- AgAu2InSb2 in No. 115, Pb_Ag center, 1 out of 4: HSE06 hybrid DFT (remark: doubtful) substitution energy E_sub 0.14 eV
- Ta2NbB6 in No. 162, Zr_Ta center, 1 out of 6: DFT (PBEsol) substitution energy E_sub -1.11 eV
- ordered GaAs0.5Sb0.5 in No. 1, Te_As center (site 2 of 2), 1 out of 8: DFT (PBEsol) (remark: doubtful) substitution energy E_sub 0.54 eV
- zirconium(IV) silicate (ZrSiO4) in No. 141, As_Si center, 1 out of 6: DFT-LDA (remark: doubtful: it includes the strain energy of another functional's geometry) substitution energy E_sub 7.85 eV
- RuNbO4 in No. 113, Se_O center (next to 1 Nb and 2 Ru), 1 out of 16: r²SCAN+D3(BJ)-ATM substitution energy E_sub 4.21 eV
- Sr4Cu3Ga in No. 25, Pt_Cu center (site 2 of 3), 1 out of 12: DFT (PBEsol) substitution energy E_sub -1.81 eV
- FeCo2NiSe6 in R3, Mg substituting for Co (site 2 of 2), 1 in 6: DFT (PBEsol) substitution energy E_sub -0.78 eV
- ordered In0.25Ga0.75 in No. 99, Mg_In center, 1 out of 8: DFT (PBEsol) substitution energy E_sub -0.42 eV
- cubic rhenium(VI) oxide, As_O center, 1 out of 24: r2SCAN meta-GGA (remark: doubtful) substitution energy E_sub 4.95 eV
- ordered Hg0.875Zn0.125Te in No. 6, As_Te center (site 4 of 8), 1 out of 16: vdW-DF3-opt2 (remark: doubtful: it includes the strain energy of another functional's geometry) substitution energy E_sub 0.75 eV
- Ti5VN3 in Cmmm, C substituting for N (site 4 of 4), 1 in 12: HSE06 hybrid DFT substitution energy E_sub 1.79 eV
- tricopper silicide (Cu3Si) in No. 59, Fe_Cu center (site 1 of 2), 1 out of 24: PET-OMat-S (machine-learned potential) substitution energy E_sub 0.15 eV